ordered Ta0.5Nb0.5Co2 (space group F-43m, cubic), nonmagnetic calculation; AM05 (remark: doubtful: it includes the strain energy of another functional's geometry); relative energy (reference: run with ferromagnetic initial moments) 1.59 meV per Co atom